| Crystal | Symmetry | Method | Result |
|---|---|---|---|
| Pd10LaCa | Pmmm | r2SCAN meta-GGA | second-order elastic constant C11 230 GPa; second-order elastic constant C12 98.1 GPa; second-order elastic constant C13 98.2 GPa; second-order elastic constant C22 190 GPa; second-order elastic constant C23 101 GPa; second-order elastic constant C33 192 GPa |
| Sr2NbO3N | Cmcm | r2SCAN meta-GGA | Vzz(Sr) -5.82 ×10²¹ V/m²; electric field gradient asymmetry η at the strontium nucleus 0.25; absolute value of the nuclear quadrupole coupling constant of strontium 42.9 MHz; highest ν_NQR(Sr) 7.12 MHz; Vzz(Nb) 2.17 ×10²¹ V/m²; electric field gradient asymmetry η at the niobium nucleus 0.05 |
| InCu2Sr2 | Cmmm | r2SCAN meta-GGA | Sr 4d partial density of states at the Fermi level per eV per Sr atom 0.58; Cu 3d partial density of states at the Fermi level per eV per Cu atom 0.066; In 5s partial density of states at the Fermi level per eV per In atom 0.039; In 5p partial density of states at the Fermi level per eV per In atom 1.04 |
| Bi2Au4Ba | I4/mmm | r²SCAN+rVV10 | ΔHf -0.27 eV per atom |
| SrCu4Sb2 | P42/mnm | r2SCAN meta-GGA | ε′(633 nm) -1.5; imaginary permittivity ε″ at 633 nm 18 |
| Ru3CrNb4 | P4/mmm | r2SCAN meta-GGA | second-order elastic constant C11 323 GPa; second-order elastic constant C12 179 GPa; second-order elastic constant C13 216 GPa; second-order elastic constant C33 292 GPa; second-order elastic constant C44 67.3 GPa; second-order elastic constant C66 72.1 GPa |
| C16H6F10N2 | P-1 | r2SCAN meta-GGA | r2SCAN gap without SOC 2.54 eV |
| WMn2Ba3O9 | P-3m1 | r²SCAN+U | local magnetic moment on Mn 3.55 μB |
| DyCoSi2 | Cmcm | r2SCAN meta-GGA | wavelength at the reflectance minimum 580 nm; dip reflectance 38 % |
| CuLaSeS | P2_1/c | r2SCAN meta-GGA | electron DOS effective mass 0.56 m_0; conduction-band effective DOS at 300 K 1.1e+19 cm⁻³; E_CB2 − E_CB1 0.87 eV; hole effective mass 0.54 m_0; DOS effective mass m*_DOS (holes) 0.68 m_0; VB effective density of states at 300 K 1.4e+19 cm⁻³ |
| CrCuK2S4 | Fddd | HSE06 hybrid DFT | calculated minimum direct energy gap 1.51 eV |
| AlAuNi2 | Pmmn | r2SCAN meta-GGA | unscreened plasma energy of the conduction electrons 4.88 eV; unscreened plasma energy (minimum over polarisation directions) 4.37 eV; lowest-energy plasmon 15.21 eV; plasmonic figure of merit −ε′/ε″ at 633 nm 0.22; solar absorptance αs (opaque) 39 %; daylight transmission at 10 nm thickness 28 % |
| Pt4MgSc3 | P4/mmm | r2SCAN meta-GGA | CIE L* 80; colour parameter a* 4; color parameter b* 32; colour coordinate C* (CIELAB) 32 |
| YSnBr5 | P21/m | r²SCAN+rVV10 | Y–Br nearest-neighbor distance 2.76 Å; Sn–Br nearest-neighbor distance 2.86 Å |
| V2CrRh | P4/mmm | r2SCAN meta-GGA | V 3d orbital occupancy per atom 3.8; occupied V 3d band centre relative to EF -2.17 eV; Cr 3d orbital occupancy per atom 5.2; occupied Cr 3d band centre relative to EF -2.07 eV; Rh 4d orbital occupancy per atom 8.3; occupied Rh 4d band centre relative to EF -3.63 eV |
| MgCaSrSbAs | Cmc2_1 | r²SCAN+rVV10 | hydrostatic pressure coefficient of the energy gap -29.6 meV/GPa; calculated ∂Eg/∂(ln V) 1.20 eV; calculated dE_g^dir/d ln V 2.88 eV; modulus of hydrostatic compression 40.5 GPa |